Computed values

AlRuTi2 (P4/mmm) was studied in r2SCAN, where its density of states within about 0.2 eV of the Fermi energy equals 0.871 states/eV per atom, its average Fermi velocity equals 2.403 10⁵ m/s, its Hill-averaged shear modulus GH equals 61.94 GPa, its isotropic Young's modulus in the Voigt–Reuss–Hill (VRH) scheme equals 164.9 GPa, its C11 equals 242.5 GPa and its C12 equals 116.6 GPa.